DFT results

When an In atom (bonded to 5 O; 3.58 Å from the defect) at interstitial H (charge -1; as H on metal; nearest metals Zn at 1.6 Å, Ga at 1.7 Å, Ga at 3.5 Å, In at 3.5 Å and In at 3.6 Å) in amorphous In-Ga-Zn oxide (In:Ga:Zn = 1:1:2) is calculated with LAK on r2SCAN geometries (remark: such values missed their lab check, which had only other elements; a learned potential made the glass; usually not the lowest form at this charge), the nuclear quadrupole interaction constant C_Q(¹¹⁵In) is 199 MHz.
We ran rev-vdW-DF2//r2SCAN+rVV10 on the reaction Pd* + 2 Cl* + PEt3(g) → Pd vacancy + PdCl2(PEt3)(g) at a top Pd atom (originally bonded to 4 Cl) on α-PdCl₂, (110) surface (1.55 nm² surface cell) (remark: not checked against measurements) and found that its net reaction energy per atom removed is 1.40 eV.